DFT results

With DFT (PBEsol), we obtain for Zr5TaAl3C3 in Cm a formation energy of -0.69 eV per atom.
Calculations on Ba₂SrCaS₄ in P2/m with HSE06 hybrid DFT yield a formation energy of -2.29 eV per atom.